Calculated properties

Formula; Space group; System; Functional; d_min(C-B) [angstrom]; d(C–nearest ideal B site) [angstrom]
ZrB₂; P6/mmm, hexagonal; interstitial C, energetically preferred site, C with 2 neighboring B; r2SCAN meta-GGA; 1.39; 0.91